- ordered Zn0.5Cd0.5At2 (space group P222_1): PET-MAD-S 1.6 (machine-learned potential) mean atomic volume 41.9 Å^3/atom
- Sc2PBi (space group P6_3/mmc): r2SCAN electronic density of states near the Fermi level (within about 0.2 eV) 0.428 states/eV per atom
- TaMoS3Se (space group P3m1): r2SCAN+D3(BJ) enthalpy of formation -1.05 eV atom⁻¹
- ordered In0.5Ga0.5Sb (space group P-4m2): PET-MAD-S 1.6 (machine-learned potential) mean atomic volume 31.9 Å^3/atom
- SrAg2O2 (space group P-3m1): SCAN enthalpy of formation -1.20 eV atom⁻¹
- AuAsTe4 (space group C2/m), at 4.5 GPa: r2SCAN lattice parameter along the a axis 12.52 angstrom, b 4.159 angstrom, lattice parameter c 7.035 angstrom, density 8.518 g/cm^3, nearest-neighbor distance averaged over all atoms 2.816 angstrom, shortest bond length from Te to its first coordination sphere 2.795 angstrom
- ordered BaHf0.5Zr0.5O3 (space group P4/mmm), -2.4% (001) biaxial strain: r2SCAN lattice parameter along the a axis 5.776 angstrom, lattice parameter c 4.241 angstrom, density 7.514 g/cm^3, nearest-neighbor distance averaged over all atoms 2.222 angstrom, shortest bond length from Zr to its first coordination sphere 2.054 angstrom, distance from Zr to its farthest first-shell neighbor 2.120 angstrom
- BaAu2Sn2 (space group I4/mmm): PET-OMAD-S (machine-learned potential) bulk modulus K 63 GPa